First-principles data

Within PET-OMAD-S (machine-learned potential), a nanosheet of Pb2CdBr6 (remark: doubtful: the cell and its end members may not have kept one structure) is found to have a mixing enthalpy ΔH_mix with respect to PbBr2 and CdBr2 in the same 2D structure of 6.697 meV/atom.